Within ωB97X-D3(BJ), the product complex of the gas-phase ligand exchange Nb(CH3)F4 + Al(CH3)3 → Nb(CH3)2F3 + Al(CH3)2F (singlet) is found to have an Al–F distance (bond formed in the reaction) of 1.79 Å and a Mayer bond order for the aluminum–fluorine bond established in the course of the reaction of 0.62.
the aqueous cleavage of the Si-N bond of Si(SiH3)2(NH2)-NHSiH3 (a cluster model of silicon-rich nitride) by F⁻ (extra explicit waters: 3, etchant: 1 M, mechanism: associative) was studied in ωB97M-V/SMD//B3LYP-D4 (remark: this method missed its lab check), where its Gibbs free energy of association of the separated reactants into the reactant complex at 25 °C equals 27.8 kJ mol⁻¹, its Gibbs free energy change at 25 °C from the separated reactants to transition state 1 (Si-F bond-forming step) equals 34.7 kJ mol⁻¹, its Gibbs free energy of the first intermediate (adduct) relative to the separated reactants at 25 °C equals 34.2 kJ mol⁻¹, its ΔG of TS2 vs. separated reactants (H transfer, 25 °C) equals 72.0 kJ mol⁻¹, its ΔG(separated reactants → adduct Int2) at 25 °C equals 71.6 kJ mol⁻¹ and its relative Gibbs energy of the post-reaction complex (25 °C, separated reactants as zero) equals 12.4 kJ mol⁻¹.
Within DFT (r2SCAN), B on Si's site next to La on Hf's site in HfSiO4 (space group I41/amd) (charge 0, atom: B with 4 O at 1.38 to 1.58 Å, part of the defect) is found to have a ground-state Bader charge of B of 2.38 e.
Within hybrid DFT (HSE06), a nitrogen-for-oxygen substitution in ZrHfO4 (space group Pc, no. 7) (O site, CN = 2 Hf + 1 Zr, ⟨d⟩ = 2.11 Å, M = 1 μB (q = +2) and 0 μB (q = +1), metastable geometry for q = +2) (remark: such values missed their lab check) is found to have a free-to-bound emission linewidth at 0 K (electron capture in charge state +2) of 0.56 eV.
Within DFT (r2SCAN), an O atom (bonded to 3 In and 1 Ga; 3.99 Å from the defect) at interstitial H (charge +1; as a hydroxyl; nearest metals Ga at 2.5 Å, In at 2.5 Å, Ga at 2.7 Å, In at 2.7 Å and Ga at 3.0 Å) in amorphous In-Ga oxide (In:Ga = 3:1) (remark: not checked against measurements; a learned potential made the glass; includes a lasting rearrangement of the glass; without the cell's charged background, about 0.2 eV higher per unit of positive charge; with the core hole its sign may differ) is found to have an initial-state oxygen 1s core-electron binding energy minus its mean value in the film without defects of 0.13 eV and an O 1s binding energy shift without final-state effects, relative to the same atom in the absence of the defect of 0.12 eV.
A selenium-for-fluorine substitution in rhombohedral AlF3 was studied in DD-RSH-CAM, where its d_min(Se–F), q = +5 equals 1.61 Å, its Δr(Se) from the lattice site, q = +5 equals 0.92 Å, its d_min(Se–F), q = +4 equals 1.66 Å, its Δr(Se) from the lattice site, q = +4 equals 1.49 Å, its d_min(Se–F), q = +3 equals 1.74 Å and its Δr(Se) from the lattice site, q = +3 equals 1.50 Å.
Within B3LYP-D4/C-PCM, the first transition state encountered when aqueous F⁻ breaks the Sc-N bond of Sc(OH)2(H2O)-NHSc(OH)2(H2O) (a cluster representing ScN) (3 further explicit waters, etchant at 1 mol/L, a path on which the metal first binds the new group; at this point: Sc-F forms) is found to have an absolute value of the imaginary frequency of 115 cm⁻¹, a bond-forming Sc–F distance of 2.639 Å and an entering group–reaction centre–leaving group angle of 101 deg.
the reaction SiCl* → Cl* + Si* on Ru/Si-terminated CsCl-type RuSi(110) precovered with 6.2 P per nm² (0.97 nm² cell) was studied in r2SCAN+rVV10//rev-vdW-DF2 (remark: not checked against measurements; the surface itself rearranges), where its energy change of the surface reaction, each species adsorbed on its own equals 1.00 eV.
hydrogen transfer to the surface (CH3CH(CH2)CH3* → CH3C(CH2)CH3* + H*) on Al-terminated Al3Ta(110) with an initial Al adatom density of 17.2 nm⁻² (1.4 nm² of surface per periodic cell) was studied in harmonic transition-state theory on RPBE//rev-vdW-DF2 (remark: the surface itself rearranges), where its log10 kf(200 °C) in s⁻¹ equals 2.0, its log10 kf(300 °C) in s⁻¹ equals 4.0 and its log10 kf(400 °C) in s⁻¹ equals 5.4.
An O atom (bonded to 1 In and 2 Ga; 3.31 Å from the defect) at an O vacancy (charge +2; the missing O was bonded to 2 In and 1 Ga; nearest metals In at 2.3 Å, In at 2.4 Å, Ga at 3.3 Å, In at 3.4 Å and In at 3.6 Å) in amorphous In-Ga-O with In:Ga = 1:1 was studied in HSE06 on r2SCAN geometries (remark: such values missed their lab check; a learned potential made the glass), where its ¹⁷O C_Q equals 6.48 MHz.
Within ωB97M-V/SMD//B3LYP-D4, the breaking of the Si–N bond by an aqueous H2PO4⁻ ion in a Si(OSiH3)3-NHSiH3 cluster representing silicon oxynitride (extra explicit waters: 3, etchant: 1 M, mechanism: associative) (remark: this method missed its lab check) is found to have a ΔE_elec of the product complex vs. separated reactants of -76.3 kJ mol⁻¹.
Within r2SCAN+rVV10, a single Si adatom on Si(100)-(2×1), with one H on each dimer atom (remark: the adatom is metastable, as it's lower once it enters or rearranges the surface; it has partly or wholly broken a bond of the surface) is found to have a nearest-neighbour distance to H at the preferred adsorption site of 1.49 Å, a height above the topmost atom of the clean surface at the most stable adsorption site of -0.64 Å and a size of the adatom's Hirshfeld spin moment at its lowest-energy binding site of 0.00 μ_B.